Calculated properties

With PET-OMat-S (machine-learned potential), we obtain for Co3Fe (space group Pm-3m) (on the lattice of Pt3Fe) a lowest Γ-point phonon frequency excluding acoustic modes (imaginary reported as negative) of -30.97 cm^-1. Calculations on Sr2ZrGeO6 (space group Fm-3m) with DFT-PBE yield a computed smallest direct gap of 4.289 eV.